Computed values

Co2 Hf2 Ir1 [No. 127] by r²SCAN => ħω_p 3.35 eV, root mean square (RMS) electron velocity on the Fermi surface 3.01 ×10⁵ m/s, product of resistivity and mean free path 14.6 ×10⁻¹⁶ Ω m², smallest principal plasma frequency 2.84 eV, maximum plasma energy ħω_p 4.18 eV, ρ0λ along the best axis 11.1 ×10⁻¹⁶ Ω m²
LaAu5Al2 [Immm] by r²SCAN => ħω_p 4.83 eV, root mean square (RMS) electron velocity on the Fermi surface 6.96 ×10⁵ m/s, product of resistivity and mean free path 15.3 ×10⁻¹⁶ Ω m², smallest principal plasma frequency 4.37 eV, maximum plasma energy ħω_p 5.45 eV, ρ0λ along the best axis 12.1 ×10⁻¹⁶ Ω m²
Mg1 Pt2 Si2 [No. 12] by r²SCAN => ħω_p 4.58 eV, root mean square (RMS) electron velocity on the Fermi surface 7.11 ×10⁵ m/s, product of resistivity and mean free path 17.4 ×10⁻¹⁶ Ω m², smallest principal plasma frequency 3.94 eV, maximum plasma energy ħω_p 5.26 eV, ρ0λ along the best axis 13.3 ×10⁻¹⁶ Ω m²
SrAuZnGe2 [I-4m2] by r²SCAN => ħω_p 4.95 eV, root mean square (RMS) electron velocity on the Fermi surface 9.16 ×10⁵ m/s, product of resistivity and mean free path 18.9 ×10⁻¹⁶ Ω m², smallest principal plasma frequency 4.62 eV, maximum plasma energy ħω_p 5.11 eV, ρ0λ along the best axis 18.0 ×10⁻¹⁶ Ω m²
Ga3 Pt1 Sc3 [No. 12] by r²SCAN => ħω_p 2.92 eV, root mean square (RMS) electron velocity on the Fermi surface 3.56 ×10⁵ m/s, product of resistivity and mean free path 22.2 ×10⁻¹⁶ Ω m², smallest principal plasma frequency 1.96 eV, maximum plasma energy ħω_p 4.01 eV, ρ0λ along the best axis 12.8 ×10⁻¹⁶ Ω m²
Rh1 Sn1 U1 [No. 189] by r²SCAN => ħω_p 1.18 eV, root mean square (RMS) electron velocity on the Fermi surface 1.17 ×10⁵ m/s, product of resistivity and mean free path 45.8 ×10⁻¹⁶ Ω m², smallest principal plasma frequency 1.00 eV, maximum plasma energy ħω_p 1.25 eV, ρ0λ along the best axis 40.5 ×10⁻¹⁶ Ω m²
Ca1 Pd6 Si4 [No. 187] by r²SCAN => ħω_p 3.73 eV, root mean square (RMS) electron velocity on the Fermi surface 5.59 ×10⁵ m/s, product of resistivity and mean free path 21.0 ×10⁻¹⁶ Ω m², smallest principal plasma frequency 3.51 eV, maximum plasma energy ħω_p 4.13 eV, ρ0λ along the best axis 16.8 ×10⁻¹⁶ Ω m²
Ag1 Ni1 Sn4 Sr2 [No. 38] by r²SCAN => ħω_p 4.18 eV, root mean square (RMS) electron velocity on the Fermi surface 6.62 ×10⁵ m/s, product of resistivity and mean free path 19.3 ×10⁻¹⁶ Ω m², smallest principal plasma frequency 3.16 eV, maximum plasma energy ħω_p 4.71 eV, ρ0λ along the best axis 15.2 ×10⁻¹⁶ Ω m²
La2PdSb2 [P63mc] by r2SCAN+rVV10 => ħω_p 0.84 eV, root mean square (RMS) electron velocity on the Fermi surface 2.64 ×10⁵ m/s, product of resistivity and mean free path 218 ×10⁻¹⁶ Ω m², smallest principal plasma frequency 0.51 eV, maximum plasma energy ħω_p 0.97 eV, ρ0λ along the best axis 173 ×10⁻¹⁶ Ω m²
Sc2RuAg2 [I4/mmm] by r²SCAN => ħω_p 4.01 eV, root mean square (RMS) electron velocity on the Fermi surface 4.68 ×10⁵ m/s, product of resistivity and mean free path 15.8 ×10⁻¹⁶ Ω m², smallest principal plasma frequency 3.38 eV, maximum plasma energy ħω_p 5.04 eV, ρ0λ along the best axis 11.8 ×10⁻¹⁶ Ω m²
Au1 Ga3 Y4 [No. 25] by r²SCAN => ħω_p 2.70 eV, root mean square (RMS) electron velocity on the Fermi surface 3.40 ×10⁵ m/s, product of resistivity and mean free path 25.0 ×10⁻¹⁶ Ω m², smallest principal plasma frequency 1.44 eV, maximum plasma energy ħω_p 3.62 eV, ρ0λ along the best axis 14.7 ×10⁻¹⁶ Ω m²
As1 Au5 [No. 38] by r²SCAN => ħω_p 5.65 eV, root mean square (RMS) electron velocity on the Fermi surface 9.39 ×10⁵ m/s, product of resistivity and mean free path 15.1 ×10⁻¹⁶ Ω m², smallest principal plasma frequency 5.31 eV, maximum plasma energy ħω_p 6.13 eV, ρ0λ along the best axis 12.2 ×10⁻¹⁶ Ω m²
Tm [Fm-3m] by r²SCAN => ħω_p 4.39 eV, root mean square (RMS) electron velocity on the Fermi surface 3.84 ×10⁵ m/s, product of resistivity and mean free path 10.0 ×10⁻¹⁶ Ω m²
YPdPtSn [F-43m] by r²SCAN => ħω_p 5.27 eV, root mean square (RMS) electron velocity on the Fermi surface 6.89 ×10⁵ m/s, product of resistivity and mean free path 12.9 ×10⁻¹⁶ Ω m²
Ba3 Cu1 Zn3 [No. 12] by r²SCAN => ħω_p 2.19 eV, root mean square (RMS) electron velocity on the Fermi surface 2.96 ×10⁵ m/s, product of resistivity and mean free path 32.9 ×10⁻¹⁶ Ω m², smallest principal plasma frequency 1.83 eV, maximum plasma energy ħω_p 2.46 eV, ρ0λ along the best axis 27.3 ×10⁻¹⁶ Ω m²
Sr2CaMg9 [R-3m] by r²SCAN => ħω_p 4.48 eV, root mean square (RMS) electron velocity on the Fermi surface 6.06 ×10⁵ m/s, product of resistivity and mean free path 16.2 ×10⁻¹⁶ Ω m², smallest principal plasma frequency 4.29 eV, maximum plasma energy ħω_p 4.83 eV, ρ0λ along the best axis 13.7 ×10⁻¹⁶ Ω m²